* Pb₃Si₄C₅Ge₂ [#8]: PBEsol N(E) within ~0.4 eV of EF 0.264 states/eV per atom
* Sn4S3Se5 [P3m1], on the lattice of Mo4S3Se5: r2SCAN N(E) within ~0.4 eV of EF 0.557 states/eV per atom
* Fe₆Co₅Ni [#65], +1% biaxial strain in the (100) plane: PBE N(E) within ~0.4 eV of EF 0.857 states/eV per atom, spin polarization near the Fermi level -64.95 %, largest local magnetic moment (spin contribution) 2.785 μB, elastic strain energy 1.397 meV per atom, mean in-plane stress σ∥ (positive = tensile) 2.000 GPa
* TaTe₂ (tantalum ditelluride) [#62]: r2SCAN+D3(BJ) N(E) within ~0.4 eV of EF 0.495 states/eV per atom
* Mo₃ReS₈ [#187], +0.8% biaxial strain in the (0001) plane: PBE+D3(BJ) N(E) within ~0.4 eV of EF 0.266 states/eV per atom, elastic strain energy 1.371 meV per atom, mean in-plane stress σ∥ (positive = tensile) 1.666 GPa
* cubic dititanium carbide: LDA N(E) within ~0.4 eV of EF 0.551 states/eV per atom
* WMo3N4 [P63mc], -1% biaxial strain in the (0001) plane: WC N(E) within ~0.4 eV of EF 0.399 states/eV per atom
* MgCo₆Ge₆ [#191], +1% biaxial strain in the (10-10) plane, other dimensions held: PBEsol N(E) within ~0.4 eV of EF 0.599 states/eV per atom, elastic strain energy 3.493 meV per atom, mean in-plane stress σ∥ (positive = tensile) 4.333 GPa
* TaNbW₂S₈ [#1]: PBE+D3(BJ) (remark: doubtful: it relaxed to a cell whose proportions differ from the given one's by over 8%) N(E) within ~0.4 eV of EF 0.414 states/eV per atom
* Cd5ZnO6 [P-6m2]: r2SCAN (remark: doubtful) N(E) within ~0.4 eV of EF 0.026 states/eV per atom
* AgCu₁₁Al₄ [#115], at 9 GPa: PBEsol+D3(BJ) N(E) within ~0.4 eV of EF 0.290 states/eV per atom
* HfPtS₂Te₂ [#8]: PBE N(E) within ~0.4 eV of EF 0.219 states/eV per atom